Computed values

Q: What does r²SCAN+rVV10 give for polar Pca2₁ HfO₂ containing Mg on 6.25% of cation sites together with compensating O-site vacancies on 3.12% of O sites ((001) growth plane, -2% biaxial strain, disorder represented by a single quasi-random Hf₃₀Mg₂O₆₂ supercell)?
A: The Mg effective coordination number is 5.2, the average bond length of Mg is 2.055 Å, the Hf effective coordination number is 6.7, the average bond length of Hf is 2.110 Å, the O effective coordination number is 3.4 and the average bond length of O is 2.106 Å.

Task: estimate the r²SCAN+rVV10 result for polar Pca2₁ Hf₀.₇₅Zr₀.₂₅O₂ containing Mg on 6.25% of cation sites together with compensating O-site vacancies on 3.12% of O sites (fully relaxed Hf₂₃Zr₇Mg₂O₆₂ supercell, one special quasi-random structure).
Answer: Mg effective coordination number 5.2, average bond length of Mg 2.078 Å, Hf effective coordination number 6.7, average bond length of Hf 2.129 Å, Zr effective coordination number 6.4 and average bond length of Zr 2.127 Å